r2SCAN gives SrCa2Sc4O9 (R32) a cell volume per atom of 13.3 Å^3/atom.